With DFT-r2SCAN, we obtain for WTiN in I4<sub>1</sub>md an atomic volume of 11.9 Å3/atom. Calculations on S<sub>Se</sub> (site 8 of 8) in Ga<sub>3</sub>In<sub>5</sub>Se<sub>8</sub> in Pm (sublattice concentration 1/16) with r2SCAN+D3(BJ) yield a substitution energy E<sub>sub</sub> of -0.24 eV. Calculations on Sb<sub>S</sub> (2-fold site) in a sheet of Sn<sub>2</sub>S<sub>3</sub> (sublattice concentration 1/18) with r2SCAN+D3(BJ) yield a substitution energy E<sub>sub</sub> of 1.81 eV. Calculations on Cu<sub>Ag</sub> (5-fold site) in Ag<sub>6</sub>SiSO<sub>8</sub> in I4<sub>1</sub>/amd (sublattice concentration 1/12) with DFT-r2SCAN yield a substitution energy E<sub>sub</sub> of -0.36 eV. Calculations on Co<sub>Mo</sub><sup>0</sup> in AlCo<sub>5</sub>MoTa in Amm2 (32-atom supercell, referenced to the pure elements) with DFT-r2SCAN (remark: doubtful: the cells may be in different spin or electronic states, so their differences needn't come from the stated change) yield an energy of formation of -1.00 eV. With DFT (LDA), we obtain for Ti substituting for Cr in HfCrRuAl in F-43m (1 in 8) a substitution energy E<sub>sub</sub> of -0.13 eV. Calculations on Sn<sub>2</sub>NbS<sub>5</sub>Se in P1 with HSE03 yield a density of states within about 0.4 eV of the Fermi energy of 0.194 states/eV per atom. With LDA+U, we obtain for MnBaPF in P4/nmm a magnetic moment per atom of 1.23 Bohr magnetons per atom. With optB88-vdW, we obtain for the (11-20) surface plane of CuSrBaGe in R3m (t<sub>film</sub> = 4.3 Å) (remark: doubtful: it includes the strain energy of another functional's geometry) a γ<sub>surf</sub> of 0.59 J/m2. With DFT-HSE06, we obtain for the (100) surface plane of Ba<sub>2</sub>SbSnP in P2<sub>1</sub>/m (t<sub>film</sub> = 14.7 Å) a γ<sub>surf</sub> of 0.27 J/m2. With DFT-PBEsol, we obtain for a neutral C vacancy (next to 6 Hf) in Hf3MoC2Si2 in P3m1 (32-atom cell) a density of states within about 0.4 eV of the Fermi energy of 0.373 states/eV per atom. Calculations on Al<sub>3</sub>AgTi<sub>2</sub> in R-3m with DFT-HSE06 (remark: doubtful) yield a maximum spin magnetic moment on a single atom of 0.938 μ_B.